First-principles data

elementary step cyclo[C(CHC)CH(O)CCHCHCH]* + O* -> cyclo[C(CHC)CCHCHCCH(O)]* + OH* on the Ru(10-15) surface / harmonic transition-state theory on RPBE//rev-vdW-DF2 / log10 of the forward rate constant in s⁻¹ (200 °C, per site at unit coverages): -5.0 / log10 of the forward rate constant in s⁻¹ (300 °C, per site at unit coverages): -1.9 / log10 of the forward rate constant in s⁻¹ (400 °C, per site at unit coverages): 0.4 / log10 of the backward rate constant in s⁻¹ (300 °C, per site at unit coverages): 1.5
the reaction acac* + N2H4* → Hacac* + NH2NH* on Mo(111), Hacac: acetylacetone (enol), acac: acetylacetonate / harmonic transition-state theory on r²SCAN+rVV10//rev-vdW-DF2 (remark: the same calculation in rev-vdW-DF2 missed its lab check on barriers) / log10 of the forward rate constant in s⁻¹ (200 °C, per site at unit coverages): 7.9 / log10 of the forward rate constant in s⁻¹ (300 °C, per site at unit coverages): 8.7 / log10 of the forward rate constant in s⁻¹ (400 °C, per site at unit coverages): 9.3 / log10 of the backward rate constant in s⁻¹ (300 °C, per site at unit coverages): 7.8